When RbCuFeP2O8 (P21/c) is calculated with r²SCAN+U, the ΔH_f is -2.18 eV per atom. We ran r²SCAN+U+rVV10 on C4H16Cl2CuN4O8 (P-1) and found that its ΔH_f is -0.28 eV per atom. When MoPaGaO6 (P42nm) is calculated with r²SCAN, the ΔH_f is -2.62 eV per atom. We ran r²SCAN on Ga3ZnSr2 (Fmmm) and found that its ΔH_f is -0.50 eV per atom. When AcCaPH2 (Cmcm) is calculated with r²SCAN, the ΔH_f is -1.08 eV per atom. When Sc6Mg5In (Cmmm) is calculated with r²SCAN, the ΔH_f is -0.15 eV per atom. We ran r²SCAN+U on Cu2FeAsO6 (P1) and found that its ΔH_f is -1.17 eV per atom. When Zn2MgCaO4 (I-42m) is calculated with r²SCAN, the ΔH_f is -2.25 eV per atom. We ran r²SCAN+U on TiURbO5 (C2/c) and found that its ΔH_f is -3.17 eV per atom. We ran r²SCAN on ZnYbF4 (P21/c) and found that its ΔH_f is -3.29 eV per atom. When Ga4Rh3NiCa2 (P-4m2) is calculated with r²SCAN, the ΔH_f is -0.68 eV per atom. We ran r²SCAN+rVV10 on K5Cl4F (I4/mmm) and found that its ΔH_f is -2.38 eV per atom. We ran r²SCAN on VSi2 (I4/mmm) and found that its ΔH_f is -0.39 eV per atom. Measurements on VSi2 (hexagonal, P6222) find a formation enthalpy of -122.2 kJ/mol (298 K). We ran r²SCAN on CrV3 (R-3m) and found that its ΔH_f is 0.01 eV per atom. When Sn2Ga2ZnAg7 (Cmmm) is calculated with r²SCAN, the ΔH_f is 0.08 eV per atom. When Au2La6O (P21/c) is calculated with r²SCAN, the ΔH_f is -1.07 eV per atom. When KCeCu2F8 (I422) is calculated with r²SCAN+U, the ΔH_f is -2.93 eV per atom. When Ni4TiHf2Sb4 (I-42m) is calculated with r²SCAN, the ΔH_f is -0.65 eV per atom. When Hg2CaTeO6 (R-3) is calculated with r²SCAN, the ΔH_f is -1.35 eV per atom. When Y2Mo4Cu3C3 (C2/c) is calculated with r²SCAN, the ΔH_f is -0.20 eV per atom. When Ag4Mg7Sr3 (C2/m) is calculated with r²SCAN, the ΔH_f is -0.18 eV per atom. When IrCoCl6 (P1) is calculated with r²SCAN+U+rVV10, the ΔH_f is -0.77 eV per atom. When Al2Co3Si3 (P-1) is calculated with r²SCAN, the ΔH_f is -0.35 eV per atom. We ran r²SCAN on Y2La2Si2O (I4/mmm) and found that its ΔH_f is -1.48 eV per atom. We ran r²SCAN on Au2Ag2Ca (I4/mmm) and found that its ΔH_f is -0.40 eV per atom. We ran r²SCAN on GaCu4Sr2Ge3 (P-4m2) and found that its ΔH_f is -0.37 eV per atom. We ran r²SCAN on BiGaMg14 (P-6m2) and found that its ΔH_f is -0.03 eV per atom. When K2Sc2HfTe6 (C2/m) is calculated with r²SCAN+rVV10, the ΔH_f is -1.34 eV per atom. When BiAuBr6 (P-1) is calculated with r²SCAN+rVV10, the ΔH_f is -0.51 eV per atom. When Pt2NiMg8 (C2/m) is calculated with r²SCAN, the ΔH_f is -0.42 eV per atom. We ran r²SCAN on TaCa3As3O (Pnma) and found that its ΔH_f is -1.67 eV per atom. We ran r²SCAN on Zn4TlP3 (R-3m) and found that its ΔH_f is -0.21 eV per atom.